First-principles data

According to r2SCAN, titanium tungsten nitride (TiWN2) (R3m) has a shear modulus G of 192 GPa and a Young's modulus of 482 GPa.